First-principles data

We ran rev-vdW-DF2 on CH₃NCH₂ adsorbed on Al-terminated Al₃Ti(110) precovered with 8.6 C per nm² (1.4 nm² cell) (remark: the surface itself rearranges; the layer rearranges into a lower form than its reference; the layer has a lower arrangement that the search missed; may include a further rebuilding of the surface) and found that its work function change upon adsorption, ΔΦ is 0.02 eV and its highest harmonic vibrational frequency of the adsorbate is 2945 1/cm.
We ran rev-vdW-DF2 on HCOOH on Mo(110) with 2.7 preadsorbed CH₂CHCH₂ per nm² (1.12 nm² cell) and found that its work function change upon adsorption, ΔΦ is -0.14 eV.
When Ti(N(CH3)2)2Cl2 adsorbed on Si-terminated C54-TiSi2(111) precovered with 17.6 Ti per nm² (1.36 nm² cell) is calculated with rev-vdW-DF2 (remark: the program warned about an electronic state; an adsorbed state may be short-lived; it may split as it lands), the work function change upon adsorption, ΔΦ is -0.36 eV and the highest harmonic vibrational frequency of the adsorbate is 3043 1/cm.